DFT results

| crystal | space group | case | method | surface energy σ [J m⁻²] |
|---|---|---|---|---|
| (100) orthorhombic Zn2HgSeTe2 surface | Imm2, no. 44 | 8.6 Å thin film | DFT (PBEsol) | 0.26 |